DFT results

[rVV10] Sn2PbGe5Te2Se6 (Cm) (remark: doubtful: the cell and its end members may not have kept one structure): ΔH_mix relative to SnGe₃TeSe₃ (Pm) and SnPb₃TeSe₃ (Pm) = 24.25 meV/atom
[PET-MAD-S 1.6 (machine-learned potential)] Sn2Pb3Ge3Te2Se6 (Cm) (remark: doubtful: it includes the strain energy of another functional's geometry): ΔH_mix relative to SnGe₃TeSe₃ (Pm) and SnPb₃TeSe₃ (Pm) = 27.09 meV/atom